Q: What does r2SCAN + Landauer transport give for Ta impurity at the fcc Cu Σ9 (221)[11̄0] symmetric tilt GB (substituting for Cu, 5.21 solute atoms per nm²) (remark: this method missed its lab check on pure metals' clean boundaries; the solute changed the boundary's structure; may not be converged)?
A: The excess specific resistance relative to the clean boundary is 0.464 fΩ m², the specific resistance (resistance × area) is 0.714 fΩ m², the mean electron reflectivity is 44.9 % and the Landauer conductance per unit area is 0.6289 ×10¹⁵ S/m².